Sc substituting for Zr (site 1 of 3) in HfZr5N6 in P-6m2 (1 in 20) was studied in HSE12, where its electronic density of states near the Fermi level (within about 0.4 eV) equals 0.184 states/eV per atom.
Within MS-PBEl, Ti2Os3RuSi2 in Pn-3m is found to have a mixing energy relative to TiRu$_2$Si and TiOs$_2$Si in the Fm$\bar{3}$m structure of -0.975 meV/atom.
Within r2SCAN meta-GGA, In$_2$GeSTe$_2$ in P3m1 is found to have an elastic constant C$_{33}$ of 23.92 GPa, an elastic constant C$_{44}$ of 15.29 GPa, a Poisson's ratio from the Hill-averaged bulk and shear moduli of 0.303, a longitudinal sound speed in the polycrystalline material of 2.837 km/s, a polycrystalline transverse sound velocity of 1.508 km/s and a Θ$_D$ (elastic) of 166.6 K.
Within r2SCAN meta-GGA, BaPdSn$_3$ intermetallic in I4mm is found to have a volume of 27.3 Å³ per atom.
Within HSE06 hybrid DFT, the Ge$_{C}$ defect (site 4 of 4) in ordered Ta$_{1.75}$Nb$_{0.25}$C in P3m1 (1 in 16) (remark: doubtful: it includes the strain energy of another functional's geometry) is found to have a substitution energy of 5.45 eV.
Pb substituting for V in HfV2O7 in Pa-3 (1 in 8) was studied in DFT (PBEsol), where its lattice parameter a equals 8.942 Å, its mean distance between the dopant and its 4 nearest neighbours equals 2.015 Å and its volume change per atom equals 2.143 %.
Within r2SCAN meta-GGA, the (101) surface of La2SbO2 in I4/mmm (11.5 Å film) (remark: doubtful: the cells may differ in a second way, such as a distortion that only some of them made, so their differences needn't come from the stated change) is found to have an electronic density of states near the Fermi level (within about 0.2 eV) of 0.100 states/eV per atom.
Within rVV10, NbTe$_2$ (niobium ditelluride) in P$\bar{6}$m2 is found to have an electronic density of states near the Fermi level (within about 0.4 eV) of 0.813 states/eV per atom.
Within r2SCAN meta-GGA, a (110)-oriented surface of Fe$_2$Al intermetallic in I4$_1$/amd (3.8 Å film) is found to have an electronic density of states near the Fermi level (within about 0.2 eV) of 0.709 states/eV per atom and a maximum local spin moment of 2.985 μ_B.
The (001) surface of CaMgS2 in Cmcm (10.9 Å film) was studied in HISS, where its calculated bandgap equals 4.67 eV.
Within rev-vdW-DF2, Lu substituting for Sb (site 1 of 3) in hexagonal Sb2Te in P-3m1 (1 in 24) is found to have a substitution energy of -0.99 eV.
Within HSEsol, a (100)-oriented surface of Ba$_2$Au intermetallic in I4/mcm (3.9 Å film) is found to have a workfunction of 2.16 eV.
Within r2SCAN meta-GGA, a neutral Ni vacancy in Co2NiAl3 in P3m1 (54-atom cell) (remark: doubtful: the cells may differ in a second way, such as a distortion that only some of them made, so their differences needn't come from the stated change) is found to have a largest host-atom relaxation distance of 0.155 Å.
Within DFT (PBEsol), ScUCo$_3$Ge (scandium uranium cobalt germanide) in P6$_3$mc is found to have an electronic density of states near the Fermi level (within about 0.4 eV) of 1.165 states/eV per atom and a mixing energy relative to U$_2$Co$_3$Ge and Sc$_2$Co$_3$Ge in the P63/mmc structure of 63.89 meV/atom.
Within DFT (PBEsol), a (100)-oriented slab of Ta$_4$Co$_5$ intermetallic (about 12 Å thick ({110} on the underlying cubic axes), with Ni for the outermost Co) is found to have a workfunction of 4.26 eV.
The Bi$_{Te}$ defect (site 1 of 2) in CsLaTe$_2$ (cesium lanthanum telluride) in R3m (1 in 14) was studied in HSE06 hybrid DFT (remark: doubtful: it includes the strain energy of another functional's geometry), where its substitution energy equals 2.82 eV.
Within DFT (PBEsol), a Tl$_2$S$_2$Te(110) slab in Cmc2$_1$ (5.9 Å film) is found to have a surface energy of 0.22 J/m².
Within DFT (PBEsol), the (010) surface of NaGaO2 in Pna21 (3.6 Å film) is found to have an ionization potential of 5.41 eV.
a Bi$_3$PS$_3$(010) slab in P2$_1$/m (4.1 Å film) was studied in r2SCAN meta-GGA, where its ionization potential equals 5.32 eV.
Within HSE06 hybrid DFT, the (110) surface of Co2Ni3 in I4/mmm (6.9 Å film) is found to have a calculated bandgap of 0.00 eV.
Within r2SCAN meta-GGA, a (0001)-oriented surface of Pt$_3$Te$_8$ (platinum telluride) in R$\bar{3}$ (7.2 Å film) is found to have a surface energy of 0.35 J/m².
A (110)-oriented surface of Ni$_4$Si (nickel silicide) in I4/m (11.5 Å film) was studied in HSE06 hybrid DFT (remark: doubtful: it includes the strain energy of another functional's geometry), where its surface energy equals 2.39 J/m².
Within PET-OMat-S (machine-learned potential), the Pt$_{In}$ defect (4-fold site) in In$_3$S$_4$ (indium sulfide) in I4$_1$/amd (1 in 12) is found to have a substitution energy of 0.46 eV.
a Pb$_6$Se$_5$Te(010) slab in C2/m (19.6 Å film) was studied in DFT-LDA, where its CBM depth below vacuum equals 4.40 eV.